First-principles data

In17CrMo3O36 (indium chromium molybdenum oxide) (No. 1); r²SCAN; crystallographic density Dx 6.85 g/cm3; formation energy with respect to competing phases 43 meV/atom; cohesive energy (E_coh) 4.76 eV atom⁻¹
Pb7BiAl16Te32 (lead bismuth aluminum telluride) (No. 97); HSEsol; crystallographic density Dx 5.94 g/cm3; formation energy with respect to competing phases 28 meV/atom
ordered InAs0.5P0.5 (No. 115); r²SCAN; crystallographic density Dx 5.14 g/cm3; formation energy with respect to competing phases 6 meV/atom; cohesive energy (E_coh) 3.14 eV atom⁻¹
Sr3PbI8 (P-1); r²SCAN; crystallographic density Dx 4.86 g/cm3; formation energy with respect to competing phases 20 meV/atom; cohesive energy (E_coh) 3.15 eV atom⁻¹
TiPtSi (Pnma); r²SCAN; crystallographic density Dx 10.17 g/cm3; formation energy with respect to competing phases -128 meV/atom; cohesive energy (E_coh) 6.08 eV atom⁻¹; DOS(EF) 0.14 per eV per atom
rhombohedral bismuth ferrite (No. 161); r²SCAN+U; crystallographic density Dx 8.29 g/cm3; formation energy with respect to competing phases 4 meV/atom; vs observed: density = 8.37 g/cm³
C8Hf15N8Pt (No. 1); r²SCAN; crystallographic density Dx 13.09 g/cm3; formation energy with respect to competing phases 112 meV/atom; cohesive energy (E_coh) 7.66 eV atom⁻¹; DOS(EF) 0.16 per eV per atom
Br3FU (No. 12); r²SCAN+D4; crystallographic density Dx 5.42 g/cm3; formation energy with respect to competing phases 50 meV/atom